a-SiC:H with 42 at.% H (modeled as Si40C44H60), reaction Si-Si + NH3 → Si-NH2 + H-Si of one molecule with one Si-Si bond, for one 2.31 Å bond taken as typical, with Si (coordinated to 2 C and 2 Si, at 103°, 113° and 114° to the bond) displaced from the attacked Si (coordinated to 1 H, 2 C and 1 Si); PBE0-D3(BJ) on r2SCAN+rVV10 geometries (remark: the same calculation in r2SCAN+rVV10 missed its lab check on reaction energies; the glass is a bond-switching model); overall reaction energy from the free gas molecule and guest-free glass to the product (negative if downhill): 0.94 eV
interstitial F at the Σ7 (321)[-111] symmetric tilt grain boundary in CsCl-type NiAl, 1.09 solute atoms/nm²; RPBE (remark: not checked against measurements); segregation energy from the same sort of site in bulk NiAl (negative if bound) at the most stable site: -1.66 eV
clean Si(001)-(2×1) under −3.0% biaxial strain, reaction P (adatom) + Si (top layer) → P (top layer) + Si (adatom) (an adatom's exchange into the top layer), periodic surface cell, 2.22 nm²; rev-vdW-DF2//r2SCAN+rVV10 (remark: not checked against measurements); reaction energy: 0.34 eV; ΔEr to the product at the lowest-energy site found: -0.14 eV
amorphous SiO2 with 4.1 OH per nm², reaction Ru(chd)(CO)3 → Ru(chd)(CO)2* + CO (Ru(chd)(CO)3 = tricarbonyl(1,3-cyclohexadiene)ruthenium) at a full inhibitor layer of (dimethylamino)trimethylsilane (bound by SiMe3(NMe2) + H* → SiC3H9* + C2H7N; 2.8 per nm²), 1.45 nm² cell; rev-vdW-DF2//r2SCAN+rVV10 (remark: not checked against measurements; from a constrained structure, not a true saddle; one patch of a glass that a learned potential made; the slab has a lower form); ETS relative to the separated reactants: 1.80 eV; Ea from the adsorbed state: 2.24 eV; transition-state energy difference between the inhibited and uninhibited surfaces (inhibited − uninhibited, each at its best site): 0.81 eV
oxygen-deficient m-HfO2, S.G. P21/c, 1.56% of the oxygen sublattice vacant without charge compensation, in-plane lattice fixed to that of the (111)-oriented polar phase under 0% biaxial strain, own lowest-energy orientation, Hf32O63 supercell; GGA-PBEsol (remark: not checked against measurements; the monoclinic phase is strongly distorted); energy relative to the polar orthorhombic Pca2_1 film: 40.1 meV per formula unit
gas-phase abstraction Ru(cymene)(chd) + OH → Ru(cyclo[C(C(CH3)2)CHCHC(CH3)CHCH])(chd) + H2O, chd: 1,3-cyclohexadiene, cymene: p-cymene; ωB97M-V//ωB97X-D3(BJ); transmission coefficient κ (Eckart tunneling, highest TS, 100 °C): 1; transmission coefficient κ (Eckart tunneling, highest TS, 200 °C): 1; transmission coefficient κ (Eckart tunneling, highest TS, 300 °C): 1; transmission coefficient κ (Eckart tunneling, highest TS, 400 °C): 1
gas-phase electron-impact dissociative ionization CF3CH2 + e⁻ → H⁺ + CF3CH + 2e⁻, parent molecule: 2,2,2-trifluoroethyl radical; PBE0-D3(BJ)//ωB97X-D3(BJ) (remark: not checked against measurements); thermochemical threshold at 0 K: 18.33 eV
bare TiN(100), MoO2Cl2 adsorbed on a full inhibitor layer of 1,3-dimethylimidazol-2-ylidene (bound by IMe → C5H7N2* + ½ H2; 3.4 per nm²), 1.78 nm² cell; transition-state theory on rev-vdW-DF2//r2SCAN+rVV10 (remark: not checked against measurements; its electronic state is in doubt; with estimated vibrations); Arrhenius activation energy of molecular desorption at 400 °C: 2.89 eV; log10 of the molecular desorption rate constant in s⁻¹ at 250 °C: -8.7; log10 of the molecular desorption rate constant in s⁻¹ at 400 °C: -2.5; log10 of the molecular desorption rate constant in s⁻¹ at 550 °C: 1.4
HF attack on Ga(OH)2(H2O)–OSn(OH)3 with rupture of the Ga–O bond in aqueous solution (molecular model of indium, gallium, zinc or tin oxides such as IGZO or ITO), 3 extra explicit H2O, [etchant] = 1 M, incoming ligand coordinates to the metal first; r2SCAN-D4/SMD//B3LYP-D4 (remark: this method missed its lab check; includes the metal's uptake of water; the metal may hold too few waters; forms with a further bridge, which can be much lower, were left out); free energy of the pre-reaction complex with respect to the isolated reactants at 25 °C: -41.7 kJ mol⁻¹; relative Gibbs energy of TS1 (Ga-F bond forming and H transfer, 25 °C, separated reactants taken as zero): -23.9 kJ mol⁻¹; Gibbs free energy of the intermediate (bond intact, new non-water ligand on the metal) relative to the separated reactants at 25 °C: -90.1 kJ mol⁻¹; Gibbs energy of the Ga–O cleavage transition state (TS2) at 25 °C measured from the reactants at infinite separation: -46.0 kJ mol⁻¹; Gibbs free energy change from the separated reactants to the product complex at 25 °C: -57.9 kJ mol⁻¹
Al(CH3)3Cl* → Al(CH3)2Cl* + CH3* on Mo(111); rev-vdW-DF2; Al-C bond length in the transition state (breaking bond): 2.85 Å; ν_imag of the transition state (magnitude, slab frozen): 84 cm^-1; net Bader charge of the adsorbate at the transition state: -0.80 e; zero-point energy correction to the forward activation energy: -0.01 eV
hexagonal close-packed Ru, Nb_{Ru}–Va_{Ru} complex, at the energy minimum of the migration path; GGA-PBEsol (remark: a rival form or path lies close; this method missed its lab check); lowest eigenvalue of the elastic dipole tensor (positive for lattice expansion): -3.6 eV; intermediate principal elastic dipole component (sign convention: positive = expansive): -1.5 eV; largest principal value of the elastic dipole tensor (positive for lattice expansion): 2.2 eV
melt-quenched amorphous InGaZnO4 (quench rate 3 K/ps), O atom (bonded to 1 In and 2 Ga; 2.90 Å from the defect) at interstitial H (charge +1; as a hydroxyl; nearest metals In at 2.5 Å, In at 2.7 Å, In at 2.7 Å, Zn at 2.7 Å and Ga at 2.7 Å); HSE06 on r2SCAN geometries (remark: such values missed their lab check; a learned potential made the glass); electric quadrupole coupling constant C_Q of the O-17 nucleus: 5.05 MHz